Compound & Space group & Functional & n$_{∞}$ & Electronic contribution to the dielectric constant & Optical constant n at 589 nm & Zero-frequency electronic birefringence Δn(0) & 589 nm birefringence & ν$_{d}$ \\
\hline
Ba$_{2}$HfS$_{4}$ & Pnma, orthorhombic & r²SCAN+rVV10 shifted to the HSE06 gap & 2.24 & 5.00 & 2.34 & 0.077 & 0.089 & 15 \\